Nb8W5Ir3 [Pmmm]
functional: r2SCAN
G-modulus: 122 GPa
elastic modulus: 316 GPa

Ba2Ge5Si3O18 [P-6]
functional: HSE06
computed electronic band gap: 5.28 eV

Ti2MoTe2S4 [P21/m]
functional: r2SCAN+rVV10
ρ: 4.92 g/cc
signed distance to the hull of all other phases (positive above): 45 meV per atom
cohesion energy: 4.78 eV per atom
N(EF): 0.21 per eV per atom

TlPSeS2 [Immm], (121) face
functional: r2SCAN+rVV10
E_surf: 0.23 J/m2

MnP-type RhSb
functional: r2SCAN
formation enthalpy: -0.52 eV per atom

Na8Li2H(CH3)(CN2)4 [P-1]
functional: r2SCAN+rVV10
magnetic moment per atom: 0.00 μ_B/atom

PbPtTe [P213]
functional: PBEsol
cell volume per atom: 24.1 Å³/atom

α-Y2Si2O7 [P-1]
functional: r2SCAN+rVV10
ρ: 4.30 g/cc
signed distance to the hull of all other phases (positive above): 51 meV per atom
cohesion energy: 6.98 eV per atom
measured: density 4.18 g/cm³ (α, theoretical (X-ray) density)

Co2BeSi [Fm-3m], (110) face
functional: r2SCAN
E_surf: 2.46 J/m2

BaHf2N3 [P-3m1]
functional: r2SCAN
bulk modulus B: 171 GPa

Ag3ReO4Te [P213]
functional: an optimally tuned hybrid (PBE-based)
optimally tuned short-range exact-exchange fraction: 27.4 %
spread of the Wannier function used for tuning: 3.71 Å²

Cs2NaYH6 [Fm-3m]
functional: r2SCAN
G-modulus: 13 GPa
elastic modulus: 32 GPa